Computed values

Measurements on EuCl3 (P63/m) find a density of 4.471 g/cm³ (308 K). With r2SCAN+rVV10, we obtain for hexagonal EuCl3 a density of 4.36 g cm⁻³, an E_hull (compound itself excluded from the hull) of 30 meV per atom and an atomisation energy per atom of 3.95 eV atom⁻¹.
Calculations on ZnPd3Sb8 (R-3) with DFT (r2SCAN) yield an atomic volume of 23.6 A^3/atom.
With self-consistent phonons (a learned potential corrected by PBEsol, on DFT's structure as the potential relaxed it when warm), we obtain for Cd4NaP3 (R-3m) (temperature: 300) a minimum static SCPH frequency in the superlattice at room temperature with a PBEsol-corrected potential of -15 cm-1, a static frequency of the softest cell-doubling phonon at room temperature (SCPH, PBEsol-corrected potential) of 13 cm-1, a static SCPH frequency of the lowest Γ-point optical mode at room temperature with a PBEsol-corrected potential of 41 cm-1, a σ^A(300 K) from SCPH with the geometry optimized by a PBEsol-corrected ML potential of 0.37, a volume per atom at room temperature (SCPH, PBEsol-corrected ML potential) of 22.53 A^3/atom and a SCPH phonon stabilisation temperature with an interatomic potential corrected to PBEsol of 1180 K.
With DFT (r2SCAN), we obtain for ordered Ba0.5Sr0.5O (Pmmn) an atomic volume of 19.2 A^3/atom.
Calculations on Y2Sc3Pt2 (C2/c) with DFT (r2SCAN) yield an atomic volume of 23.8 A^3/atom.
With DFT (r2SCAN), we obtain for LiScMg2Sn2 (P-4m2) a calculated band gap of 0.58 eV.
Calculations on BPN2 (Pmn21) (temperature: 300, bands: hse06, carriers: holes, doping: 19) with derived from HSE06 and from r2SCAN's bands fitted to HSE06's (with spin-orbit coupling) yield a calculated fundamental gap including spin–orbit effects of 2.47 eV.
With DFT (r2SCAN), we obtain for Rh2Os2Li (R-3m) a calculated band gap of 0.00 eV.
Calculations on Y4SrSe5 (R-3m) with r2SCAN+rVV10 yield a minimum plasma frequency over polarization directions of 2.40 eV, a solar absorptance αs (flat surface) of 37 %, a plasmonic FOM (−Re ε/Im ε) at 633 nm of 2.08, a reflectivity at 633 nm of 70 %, a visible light transmittance of a film 200 nm thick of 1 % and a reflectance difference between polarizations at 633 nm of 2 points.
With r2SCAN+D4, we obtain for ordered TeIBr (I-4) an atomic volume of 42.1 A^3/atom.
With DFT (r2SCAN), we obtain for Cu3LuSe2I2 (R3m) an electron effective mass m* of 0.38 m_e.
Calculations on FeLi2NaF6 (R3) with r2SCAN+U yield an atomic volume of 10.9 A^3/atom.
Calculations on CaSr2Ba3O6 (Pmm2) with r2SCAN, for one domain at 0 K yield an absolute value of the piezoelectric charge constant d33 along the c axis of 9.8 pC/N.
Calculations on Zn2SbBF4 (P2_12_12_1) with r2SCAN+rVV10 yield a density of 4.02 g cm⁻³ and an atomisation energy per atom of 4.02 eV atom⁻¹.
Calculations on TcO3 (Pm-3m) with DFT (r2SCAN) yield a net magnetization of 0.00 μB/atom.
With DFT (r2SCAN), we obtain for PtNaH2 (P4/mmm) an atomic volume of 11.1 A^3/atom.
Calculations on Re3Mo5 (P-4m2) with DFT (PBEsol) yield an intrinsic (phonon-limited) resistivity along the easy transport direction at room temperature of 52.26 micro-ohm cm, an electrical resistivity anisotropy ratio (max/min) of 1.06, a ρph(77 K) from Ziman's resistivity formula of 8.24 micro-ohm cm, a relative temperature coefficient of the electron-phonon resistivity, d(ln ρ)/dT, at room temperature of 0.36 % per K, a Drude transport lifetime τtr at room temperature of 3.8 fs and a PBEsol plasma energy of 4.93 eV.
With hybrid DFT (HSE06), we obtain for Te2O5 (P21) a calculated minimum vertical gap between the valence and conduction bands of 3.36 eV.
Calculations on Re2Cu (P63/mmc) with DFT (PBE) yield a density of 16.83 g cm⁻³, an E_hull (compound itself excluded from the hull) of 174 meV per atom, an atomisation energy per atom of 6.23 eV atom⁻¹ and a total density of states (TDOS) at EF of 0.62 per eV per atom.
With r2SCAN with spin-orbit coupling, we obtain for LuLi2SbS4 (C2) an electronic band gap Eg at the r²SCAN+SOC level of 0.84 eV.
Calculations on AlBe2Th2Si (Imm2) with DFT (PBEsol) yield an intrinsic (phonon-limited) resistivity along the easy transport direction at room temperature of 33.05 micro-ohm cm, an electrical resistivity anisotropy ratio (max/min) of 1.62, a ρph(77 K) from Ziman's resistivity formula of 6.29 micro-ohm cm, a relative temperature coefficient of the electron-phonon resistivity, d(ln ρ)/dT, at room temperature of 0.386 % per K, a Drude transport lifetime τtr at room temperature of 9.6 fs and a PBEsol plasma energy of 3.40 eV.
Calculations on AuLuSi (P-6m2) with DFT (r2SCAN) yield a formation energy of -0.82 eV atom⁻¹.
Calculations on YOsH3 (Cmcm) with DFT (PBEsol) yield a density of 9.50 g cm⁻³ and a total density of states (TDOS) at EF of 0.20 per eV per atom.
In experiments on CuBr (F-43m), the electron mass is 0.21 m_e (zinc blende). Calculations on γ-CuBr (F-43m) with DFT (r2SCAN) yield an electron effective mass m* of 0.21 m_e.
With crystal optics for second-harmonic generation (r2SCAN's bands, shifted to HSE06's gap), we obtain for Sr2H6BI (R3m) (wavelength: 1064) a birefringence at a wavelength of 1064 nm of 0.049 and a shortest phase-matching SHG output wavelength of 484 nm.
With DFT (r2SCAN), we obtain for SnIrZr (Pnma) a formation energy of -0.76 eV atom⁻¹.
With DFT (r2SCAN), we obtain for Na3Al3B4O12 (I-43d) an ion-clamped dielectric constant of 2.31, a lowest optical phonon frequency of -67 cm-1 and a top of the phonon spectrum at Γ with the LO–TO correction applied of 1412 cm-1.
Calculations on PrOsC2 (Amm2) with DFT (r2SCAN) yield a formation energy of -0.11 eV atom⁻¹.
Calculations on Li3BrCl2 (P-3m1) with DFT (r2SCAN) yield a net magnetization of 0.00 μB/atom.
With DFT (r2SCAN), we obtain for GaZn3NaO5 (P1) an atomic volume of 12.2 A^3/atom.
Calculations on Ta2NiH2 (I4/mmm) with DFT (r2SCAN) yield a formation energy of -0.15 eV atom⁻¹.
With DFT (r2SCAN), we obtain for TiLaSbO6 (P312) an optical dielectric constant calculated with r2SCAN of 4.24.